DFT results

The (001) facet of chromous bromide (CrBr₂) (P4₂/mnm, no. 136) (d_slab = 9.4 Å) was studied in r2SCAN+rVV10, where its max. atomic spin moment ms equals 3.821 μ_B.

Within r²SCAN, Zr3C2Si (P63/mmc) is found to have a D(E) averaged from about 0.4 eV below to about 0.4 eV above EF of 0.280 states/eV per atom.

Within r²SCAN, a neutral vacant chromium site in TaCrCa₂O₆ (C2/m, no. 12) (40-atom supercell) (remark: not the ground state) is found to have an average outward movement of the atoms coordinating the defect site of 0.105 Å and a largest displacement of a host atom of 0.351 Å.

Within r2SCAN+rVV10, the (110) Al₄Y₅La surface (P4/mmm, no. 123) (d_slab = 10.0 Å) is found to have a workfunction of 3.3 eV.

Within mTASK, selenium-site sulfur in Ag₃AsSe₄ (P-43m, no. 215) (1/16 substitution) is found to have a D(E) averaged from about 0.4 eV below to about 0.4 eV above EF of 0.292 states/eV per atom.

K5H3F2 (C2/m) was studied in GGA-PBEsol, where its formation energy per atom equals -1.2 eV per atom.

Within r²SCAN, Ru₂MoZr₃Si₃ (Amm2, no. 38) is found to have a D(E) averaged from about 0.2 eV below to about 0.2 eV above EF of 0.323 states/eV per atom.

Within PET-MAD-S 1.6 (machine-learned potential), the (110) Pt₃Rh₂ surface (I4/mmm, no. 139) (d_slab = 5.8 Å) is found to have a surface energy γ of 2.2 J/m².

BaPbSrBN₃ (I4/mmm, no. 139) was studied in MN15, where its median ħω of optical transitions equals 6.208 eV.

Gold-site nickel in AuCs₅As₂ (R-3m, no. 166) (1/4 substitution) was studied in r2SCAN+rVV10, where its net spin magnetic moment per cell equals 1 μ_B and its max. atomic spin moment ms equals 0.752 μ_B.

Al₂Nb₇HfC₆ (P3m1, no. 156) was studied in GGA-PBEsol, where its bulk modulus B equals 224 GPa.

the (11-20) Ti₄Mg₂CN surface (P-3m1, no. 164) (d_slab = 4.6 Å) was studied in GGA-PBEsol, where its workfunction equals 3.5 eV.

Within MS-B86bl, SnAg₂STe₂ (Cmc2₁, no. 36) is found to have an average volume per atom of 30 Å³ per atom.

A neutral vacant lead site (next to 1 Se and 5 Te) in CdPb₂SeTe₂ (C2/m, no. 12) (36-atom supercell) was studied in r²SCAN (remark: doubtful: the cells may differ in a second way, such as a distortion that only some of them made, so their differences needn't come from the stated change), where its largest displacement of a host atom equals 0.467 Å.

the (101) MoSi2-type PdTi₂ surface (d_slab = 5.9 Å) was studied in MACE-MPA-0 (machine-learned potential), where its surface energy γ equals 2.0 J/m².

The neutral oxygen interstitial in Ir₂Ba (P4₃32, no. 212) (iridium-rich, 24 atoms/cell) was studied in MACE-MPA-0 (machine-learned potential), where its formation energy equals -2.2 eV.

Within r2SCAN+SOC, titanium-site hafnium (14-fold site) in Ti₅Si₄ (P4₁2₁2, no. 92) (1/20 substitution) is found to have a D(E) averaged from about 0.4 eV below to about 0.4 eV above EF of 0.594 states/eV per atom.

The neutral hydrogen interstitial in CdLiCsO₂ (C2/m, no. 12) (30-atom supercell) was studied in GGA-PBEsol (remark: doubtful), where its net spin magnetic moment per cell equals 0.165 μ_B and its max. atomic spin moment ms equals 0.008 μ_B.

the (110) IrPbNaH₆ surface (F-43m, no. 216) (d_slab = 10.4 Å) was studied in r²SCAN, where its EA equals 2.6 eV.

the (010) NbTaV₂O₈ surface (Immm, no. 71) (d_slab = 9.8 Å) was studied in HSE, where its max. atomic spin moment ms equals 1.957 μ_B.

A neutral F vacancy (site 2 of 3) in CuGeF6 (P-1) (32-atom cell, from the pure elements) was studied in GGA-PBEsol, where its formation energy equals 2.8 eV.

the (010) Mo₂W₄C₃ surface (Cm, no. 8) (d_slab = 13.5 Å) was studied in r²SCAN, where its calculated energy gap equals 0.0 eV.

Within HSE, the (110) orthorhombic SnTi₃ surface (d_slab = 15.0 Å) is found to have a workfunction of 4.6 eV.

Within GGA-PBEsol, the (11-20) surface of CaZnSi (P63/mmc) (6.3 Å film) is found to have a D(E) averaged from about 0.2 eV below to about 0.2 eV above EF of 0.631 states/eV per atom.

A neutral titanium antisite on the silicon site in Ti₂TaC₂Si (P-3m1, no. 164) (48-atom supercell) was studied in r²SCAN, where its D(E) averaged from about 0.4 eV below to about 0.4 eV above EF equals 0.322 states/eV per atom.

A neutral Mg vacancy in MgTiPt6 (P4/mmm) (32-atom cell, from the pure elements) was studied in r2SCAN+SOC (remark: doubtful: it includes the strain energy of another functional's geometry), where its formation energy equals 3.3 eV.

Within HSE, Ge substituting for O (site 3 of 3) in β-Y2Si2O7 (C2/m) (7.14% Ge) is found to have a lattice parameter a of 6.904 Å, a b of 9.162 Å, a c of 4.860 Å, a mean dopant–nearest-neighbour distance of 2.101 Å and a volume change per atom of 4.277 %.

Within r2SCAN+SOC, the (11-20) WNbTa₂C₂ surface (P3m1, no. 156) (d_slab = 4.6 Å) (remark: doubtful: it includes the strain energy of another functional's geometry) is found to have a surface energy γ of 3.5 J/m².

the (001) Ni₂Nb surface (I4/mmm, no. 139) (d_slab = 7.8 Å) was studied in HSEsol, where its calculated energy gap equals 0.0 eV.

Manganese-site chromium in V₂MnO₄ (I4₁/amd, no. 141) (1/4 substitution) was studied in r²SCAN (remark: not the ground state), where its D(E) averaged from about 0.4 eV below to about 0.4 eV above EF equals 0.413 states/eV per atom, its spin polarisation near the Fermi level equals 98.86 %, its net spin magnetic moment per cell equals 35 μ_B and its max. atomic spin moment ms equals 4.169 μ_B.

Within r²SCAN, the (100) surface of GdCoSi3 (I4mm) (6.0 Å film) is found to have a D(E) averaged from about 0.2 eV below to about 0.2 eV above EF of 0.429 states/eV per atom, a spin polarisation near the Fermi level of -3.30 % and a max. atomic spin moment ms of 7.094 μ_B.

Within r²SCAN, the (11-20) InSc₂S surface (R3m, no. 160) (d_slab = 5.3 Å) is found to have a mean NN distance of 2.630 Å, a z_max − z_min of the slab's atomic positions of 4.029 Å and a shortest nearest-neighbor distance of 2.488 Å.